PBEsol+DMFT predicts that Mn₃ZnC in Pm-3m, #221 (+1.2% isotropic strain within the (110) plane) has a largest persistent d-electron local moment in the paramagnet of 2.822 μ_B and a largest instantaneous d-shell magnetic moment of 3.167 μ_B. r²SCAN predicts that Fr₂AsCl₅ in I4mm, #107 (-0.75% isotropic strain within the (001) plane) has a volume of 36.7 Å3/atom. r²SCAN gives InGa₂Sb₂P in Cmc2₁, #36 a formation energy of -0.25 eV/atom. mBEEF gives LiCuHfBr₆ in R3, #146 (strained +0.75% in shear between [1-100] and [0001]) a calculated E_g (direct) of 2.227 eV. r²SCAN gives IrPS in P2₁3, #198 (+2.4% [001] uniaxial strain) a total energy per atom referenced to zero strain of 11.27 meV per atom and a uniaxial stress (tension positive) of 9.688 GPa. GGA-PBEsol predicts that 15R-ZnS in R3m, #160 (+0.8% isotropic strain within the (0001) plane) has a static dielectric constant κ of 9.0. Experiment gives unstrained ZnS (phase not stated) a static permittivity of 8 (polycrystal, Irtran 2, at 8.5-12 GHz). GGA-PBEsol predicts that NiGe in I4₁/amd, #141 has a basal-plane ρλ of 7.439 10⁻¹⁶ Ω m² and a ρ_0 × λ (∥ c) of 8.363 10⁻¹⁶ Ω m². LDA+SOC gives Ti6PtIn in Pm-3 a D(E) averaged from about 0.2 eV below to about 0.2 eV above E_F of 1.281 states/eV per atom. PET-MAD-S 1.6 (machine-learned potential) gives RaCd₂As₂ in P-3m1, #164 a volume of 29.1 Å3/atom. GGA-PBEsol predicts that SiGeO4 in Cc has a calculated E_g of 4.61 eV. HSE predicts that Sc₃AlN₄ in I4/mmm, #139 (-1% isotropic strain within the (001) plane) has an out-of-plane strain ε_⊥ for the (001) orientation of 0.643 %. GGA-PBEsol predicts that HgN₂ in C2/m, #12 has a hole effective mass m_h* harmonically averaged over directions of 0.491 mₑ.